Computed values

clean (001) surface of C54-TiSi2, reaction HfCp2Me2 → Hf(C5H5)Me2* + C5H5* (HfCp2Me2 = bis(cyclopentadienyl)dimethylhafnium), 1.57 nm² cell by RPBE//r²SCAN+rVV10 (remark: r2SCAN+rVV10 missed its lab check on barriers; a lower, reacted state exists; other bonds change too; the saddle may be that of another motion; the slab has a lower form) -> energy barrier with respect to the adsorbed state 1.00 eV
gas-phase oxidative addition MoCp(CO)(NO) + CH4 → MoH(CH3)Cp(CO)(NO) by ωB97X-V -> net charge on the Mo atom in reactant 1 by Hirshfeld partitioning 0.43 e